Computed values

At the HSE06 ΔSCF on r2SCAN geometries level, a Cu substitutional on Al (Cu_Al) in corundum (Al₂O₃) (charge -2, atom: O with 3 Al at 1.78 to 1.86 Å, 2.5 Å from the defect) (remark: such values missed their lab check) shows an O 1s core-electron binding energy shift (ΔCEBE) relative to the pristine lattice of -1.73 eV.

At the B3LYP-D4/C-PCM level, the third transition state in the aqueous cleavage of the Si-O bond of Si(OSiH3)2F-OSiH3 (a cluster model of SiO2) by HF with H3O⁺ (3 further explicit waters, etchant at 1 mol/L, its parts already together, associative path; at this point: Si-O breaks) shows a length of the Si–O bond to the leaving group of 2.279 Å and an imaginary frequency (absolute value) of 151 cm⁻¹.

At the r2SCAN-D4//ωB97X-D3(BJ) level, the gas-phase dissociative ionization e⁻ + Si(iPr)Cl3 → SiCl3⁺ + iPr + 2 e⁻ (remark: not checked against measurements) shows a thermodynamic energy threshold E_thr at 0 K of 11.31 eV.

At the PBEsol + Landauer transport level, the Si-terminated fluorite CoSi2(111) / CsCl-type RhAl(110) junction (listed from the bottom up, strained by up to 2%, each crystal's close-packed rows turned from the last one's by 9°) (remark: the same calculation in r2SCAN missed its lab check on sharp joins of pure metals; an idealized interface) shows a specific resistance (resistance × area) of 3.73 fΩ m², a mean electron reflectivity (incidence from the lower CoSi₂) of 77.9 %, a mean interface reflection probability for electrons from the upper RhAl of 58.0 % and a Landauer conductance divided by cross-sectional area of 0.1819 ×10¹⁵ S/m².

At the r2SCAN+rVV10 level, the band of the antisymmetric Si-O stretch of O bonded to two Si (mixed with the bend of OH bonded to Si; one mode per cell) at the reacting site before the step O-H* + O-SiMe2(NMe2)* → (O)2SiMe2* + HNMe2 (earlier: SiMe2(NMe2)2 binds at O-H and loses NMe2 as HNMe2) on amorphous SiO2 with 4.1 OH per nm² (1.5 nm² cell) (remark: one small patch, and a learned potential made the glass) shows a bond length averaged over the stretching bonds of 1.635 Å, a Cartesian interatomic force constant along the bond of 23.4 eV/Å² and a participation of the named motion in the band of 56 %.

According to r2SCAN on HSE06 geometries, C at an interstitial site (Cᵢ) in AlN (charge +1, spin 1/2, about Cs symmetry, nucleus: Al with 3 N at 1.85 to 1.86 Å and 1 C at 1.95 Å, 2.72 Å from the atom with the most spin, mean of 2 alike) has a ²⁷Al CQ of 9.33 MHz and a Voronoi atomic spin population ρ of 0.065 electrons.

At the r2SCAN+rVV10 level, coherently strained Au on Ag(100) (film thickness of 2 monolayers) shows a Φ of 5.21 eV, a closest film–substrate contact to Ag, first film layer of 2.88 Å, a Bader atomic charge averaged over the first layer of -0.08 e, an abs(μ_spin) per atom (Hirshfeld, top layer) of 0.00 μB and a d-band centre of the outermost atomic layer, referenced to the Fermi energy of -3.49 eV.

At the scalar-relativistic r2SCAN level, an isolated pair of neutral As and Ir atoms (lowest electronic state found, spin-unrestricted) shows an expectation value of the total spin-squared operator S² at r = 1.4 Å of 0.00, an expectation value of the total spin-squared operator S² at r = 1.5 Å of 0.00, an expectation value of the total spin-squared operator S² at r = 1.6 Å of 0.00, an expectation value of the total spin-squared operator S² at r = 1.8 Å of 0.00 and an expectation value of the total spin-squared operator S² at r = 2 Å of 0.00.